DFT results

compound	space group	system	theory	remark	surface formation energy [J/m^2]
Cu3Au-type ZrIr3(111) surface	-	-	r2SCAN+rVV10	-	2.99
α-Ta5Si3	I4/mcm	(213) surface	r²SCAN	-	2.45
Cs2Ag3	P-3m1	(0001) surface	GGA-PBEsol	-	0.07
Ca3Mg6Ge2Si3	P63/m	(11-20) surface	r²SCAN	perhaps lowered by a distortion	0.88